DFT results

| Formula | Space group | Case | Method | Lattice strain perpendicular to the (0001) planes [%] |
|---|---|---|---|---|
| MnTi₂SnO₆ | R3 | (0001) biaxial strain, ε = +2% | PBEsol | -1.645 |
| CdB2ZrO6 | R-3 | -1% biaxial strain in the (0001) plane | PBE | 1.255 |
| GaInSb₂ | P3m1 | (0001) biaxial strain, ε = +1% | LDA | -0.478 |
| akimotoite (MgSiO₃) | R3̄ | (0001) biaxial strain, ε = +1.5% | r2SCAN | -0.637 |
| MoSeTe | P6̄m2 | (0001) biaxial strain, ε = +2.4% | rev-vdW-DF2 | -1.196 |
| BaAg2Ga | R-3m | +1% biaxial strain in the (0001) plane | PBEsol | -0.690 |
| MoWS₂Se₂ | P6̄m2 | (0001) biaxial strain, ε = +1.5% | PBE+D3(BJ) | -0.525 |
| 1T-HfS₂ | P3̄m1 | (0001) biaxial strain, ε = +1% | PBE+D3(BJ) | -0.387 |
| CaCu5-type LaCo5 | P6/mmm | -2% biaxial strain in the (0001) plane | PBEsol | 1.792 |
| L11 PtCu | R-3m | +0.5% biaxial strain in the (0001) plane | r2SCAN | -0.428 |
| CuPt-ordered In₂PAs | - | (0001) biaxial strain, ε = +1.5% | PBE | -0.848 |
| BaAl₂B₂O₇ | R32 | (0001) biaxial strain, ε = +3% | PBEsol | -3.085 |
| alpha-Si₃N₄ | - | (0001) biaxial strain, ε = -1.2% | PBEsol | 0.724 |
| rhombohedral BaTiO3 | R3m | -3% biaxial strain in the (0001) plane | PBEsol | 1.190 |
| AgCrS2 | R3m | +1% biaxial strain in the (0001) plane | PBEsol | -0.782 |
| Sc₂Ta₂Al₃ | P6/mmm | (0001) biaxial strain, ε = +0.5% | PBEsol | -0.208 |